First-principles data

| crystal | space group | system | functional | remark | calculated bandgap [eV] | experiment |
|---|---|---|---|---|---|---|
| FeB-type SiTi | Pnma | (1 1 0) slab, film 9.5 angstroms in thickness | DFT-HSE06 | - | 0.0 | bulk SiTi (Pnma): band gap = 0 eV (metallic, no gap) |
| HITeZr | R3m | 2D form, 1-layer | HISS | - | 2.5 | - |
| ordered HgSe0.5Te0.5 | I-42d | (1 1 0) slab, film 4.5 angstroms in thickness | GW (G₀W₀@PBEsol) | - | 2.5 | - |
| Cd3STe2 | P3m1 | (11-20) surface, 11.1 Å film | HISS | - | 2.3 | - |
| C4Si3Ti | Cm | (0 1 0) slab, film 4.7 angstroms in thickness | HSEsol | - | 0.8 | - |
| ordered Hf0.8Ti0.2N | I4/m | (1 1 0) slab, film 10.0 angstroms in thickness | DFT-HSE06 | - | 0.0 | - |
| I3Ni | P321 | - | DFT-HSE06 | doubtful | 0.0 | - |
| B2Zr | - | (10-11) slab, t ≈ 13 Å, outermost Zr atoms replaced with Hf | DFT-r2SCAN | - | 0.0 | - |
| MnCo4Ni8 | C2/m | (100) surface, 3.9 Å film | DFT-PBEsol | - | 0.0 | - |
| Mg3Ir2Ag | - | (110) film, about 11 Å thick (on the ordered crystal's own axes), with Pd for the outermost Ag | HISS | - | 0.0 | - |
| B4LaW | Cmmm | - | AM05 | - | 0.0 | - |
| HfSe4Sn | P21/m | - | HSEsol | - | 1.2 | - |
| Ge4NbW | C2/m | (1 0 0) slab, film 12.5 angstroms in thickness | DFT-PBEsol | - | 0.0 | - |
| BrCsI2 | Pnma | (0 0 1) slab, film 9.7 angstroms in thickness | DFT-HSE06 | - | 3.1 | - |
| ordered Zr0.75Ti0.25S2 | R-3m | 2D form, 2L | rVV10 | - | 0.7 | - |
| KGaH | C2/m | - | DFT-PBEsol | - | 0.0 | - |